Q: What does DFT-r2SCAN give for tetragonal Y-Zn-Al compound Y4ZnAl (space group P4/mmm, no. 123)?
A: The ρλ along the c-axis is 21.65 10⁻¹⁶ Ω m².